Calculated properties

InS2Ta (P-6m2), [1-100] axis strained uniaxially by +1% / DFT-PBE / N(E) within ~0.2 eV of E_F: 0.315 states/eV per atom / average Fermi velocity: 5.081 10⁵ m/s / energy relative to the unstrained structure: 0.871 meV/atom / axial stress under uniaxial loading (tensile positive): 1.261 GPa
Al2Cu (I4/mmm), at 3 gigapascals / DFT-r2SCAN / N(E) within ~0.2 eV of E_F: 0.350 states/eV per atom
AsNbSe2Te2 (P-6m2) / PW91 / N(E) within ~0.2 eV of E_F: 0.716 states/eV per atom
PbReS2Se2 (P3m1) / DFT (LDA) / N(E) within ~0.2 eV of E_F: 0.784 states/eV per atom
GaAl (R-3m), +3% shear strain between [1-100] and [0001] / DFT (LDA) / N(E) within ~0.2 eV of E_F: 0.395 states/eV per atom / average Fermi velocity: 14.27 10⁵ m/s / energy relative to the unstrained structure: -0.015 meV/atom / τ_shear: 0.043 GPa
AsFe (P6_3/mmc), fixed FeSb cell / DFT-r2SCAN / N(E) within ~0.2 eV of E_F: 1.218 states/eV per atom / average Fermi velocity: 2.292 10⁵ m/s / electron spin polarization in an energy window around E_F: -65.59 % / largest local spin magnetic moment μ_spin: 3.111 Bohr magnetons [experiment: unstrained AsFe (MnP type, Pnma): ordered moment = 0.51 μB (for Fe, double helix)]
S8SnTi3, 2D slab / optB86b-vdW (remark: doubtful) / N(E) within ~0.2 eV of E_F: 0.076 states/eV per atom
HfNb2TaC4 (R3m), on the lattice of HfNb2VC4 / optB88-vdW / N(E) within ~0.2 eV of E_F: 0.297 states/eV per atom